GGA-PBEsol run on HgSe2TeZn2 (space group Cm) (remark: doubtful: it relaxed to a cell whose proportions differ from the given one's by over 8%) finished: formation energy per atom = -0.40 eV/atom
HSE06 run on Au6CdAg intermetallic (space group Cmmm) finished: formation energy per atom = -0.11 eV/atom
rVV10 run on Co2PdPtNi8 intermetallic (space group C2/m) (remark: doubtful: it includes the strain energy of another functional's geometry) finished: formation energy per atom = 0.03 eV/atom
MACE-MPA-0 (machine-learned potential) run on PdMn7 intermetallic (space group Fm-3m) finished: formation energy per atom = 0.05 eV/atom
MS-PBEl run on BaTe (space group P63/mmc) finished: formation energy per atom = -1.85 eV/atom [experimental value: BaTe (Fm-3m): formation enthalpy = -269.6 kJ/mol]
r²SCAN run on Ag2S3Si (space group Cmc21) finished: formation energy per atom = -0.48 eV/atom
r²SCAN run on Pd5AlGe (palladium aluminum germanide) (space group P4/mmm) finished: formation energy per atom = -0.60 eV/atom
rMS-RPBEl run on LaRu2As2 (lanthanum ruthenium arsenide) (space group I4/mmm) finished: formation energy per atom = -0.82 eV/atom
BLYP run on ZrPtAl intermetallic (space group P-62m) (remark: doubtful: it includes the strain energy of another functional's geometry) finished: formation energy per atom = -1.08 eV/atom
r²SCAN run on wolframite-type magnesium molybdate (space group P2/c) finished: formation energy per atom = -2.49 eV/atom [experimental value: MgMoO4 (C2/m): formation enthalpy = -1401.2 kJ/mol, or -2.4205 eV/atom (298 K)]
LDA run on AgBS2 (space group C2/c) finished: formation energy per atom = -0.31 eV/atom
WC run on RbK4AuSb2 (space group R-3m) (remark: doubtful: it includes the strain energy of another functional's geometry) finished: formation energy per atom = -0.46 eV/atom
OFR2 run on Sc3SiC (space group Pm-3m) finished: formation energy per atom = -0.77 eV/atom
PET-OMat-S (machine-learned potential) run on ordered In0.5Ga0.25Al0.25Sb (space group Pm) finished: formation energy per atom = -0.11 eV/atom
r²SCAN run on InMnVF6 (indium manganese vanadium fluoride) (space group P312) (remark: doubtful: the run may have ended in a false, metastable or unconverged electronic or spin state) finished: formation energy per atom = -2.77 eV/atom
PET-OMAD-S (machine-learned potential) run on Cs2BaZn2Se4 (cesium barium zinc selenide) (space group C2/m) finished: formation energy per atom = -1.18 eV/atom
LDA run on CuZn2Ge (copper zinc germanide) (space group P63/mmc) (remark: doubtful: it includes the strain energy of another functional's geometry) finished: formation energy per atom = 0.14 eV/atom
RPA@r2SCAN run on Ti3MoAl2 (space group P-3m1) finished: formation energy per atom = -0.38 eV/atom
SCAN run on WTaRuNi intermetallic (space group Pmmm) finished: formation energy per atom = -0.11 eV/atom
PET-MAD-S 1.6 (machine-learned potential) run on HfThCl8 (hafnium thorium chloride) (space group I-4m2) finished: formation energy per atom = -2.24 eV/atom
PET-MAD-S 1.6 (machine-learned potential) run on Rb2HgF5 (rubidium mercury fluoride) (space group P4/mmm) finished: formation energy per atom = -2.17 eV/atom
SCAN run on MgTiFe4 intermetallic (space group F-43m) (remark: doubtful: it includes the strain energy of another functional's geometry) finished: formation energy per atom = -0.09 eV/atom
PET-OMat-S (machine-learned potential) run on Mo2InSn3 intermetallic (space group Fmm2) finished: formation energy per atom = 0.08 eV/atom
GGA-PBEsol run on Hg2SSeSnTe (space group P21) finished: formation energy per atom = -0.17 eV/atom